DFT results

Calculations on trigonal Yb2GdIn3 (space group P-3m1) with DFT-PBEsol (remark: doubtful: the cell and its end members may not have kept one structure) yield an excess enthalpy over a mechanical mixture of Pm-3m YbIn and Pm-3m GdIn of 4.041 meV atom⁻¹.